Calculated properties

gas-phase silyl-transfer TS leading from the reactants NbI5 and SiH2Cl2 to the products Nb(SiHCl2)I4 and HI, on the singlet surface by ωB97X-D3(BJ) => Nb-I distance (breaking bond) 3.38 Å, Nb-I Mayer bond order (breaking bond) 0.41, H-Si distance (breaking bond) 1.89 Å, H-Si Mayer bond order (breaking bond) 0.13, Nb-Si distance (forming bond) 2.65 Å, Nb-Si Mayer bond order (forming bond) 0.78